Calculated properties

- Y3IrCuNiAl3 (space group P-62m, hexagonal): DFT (LDA) (remark: doubtful: it includes the strain energy of another functional's geometry) ΔE vs. P-6 order -0.221 meV/atom
- Sc6CuTeSe (space group P-62m): DFT-HSE06 (remark: doubtful: it includes the strain energy of another functional's geometry) ΔE vs. P-6 order 2.350 meV/atom
- Sc3RuCoAl3Ga (space group Pm, monoclinic), ordered, space group Pm, 33% unlike pairs: PET-OMat-S (machine-learned potential) ΔE vs. P-6 order 48.66 meV/atom